With harmonic transition-state theory on optB88-vdW//rev-vdW-DF2, we obtain for the reaction TiCp2* + H* → Ti(Cp)* + CpH* on Si-terminated C49-TiSi2(021) (axes a < c < b) (remark: the same calculation in rev-vdW-DF2 missed its lab check on barriers; the saddle is only one stage's, and another may be higher; DFT didn't follow the whole path) a log10(k$_{rev}$/s⁻¹) at 300 °C, per site at unit coverages of -0.8.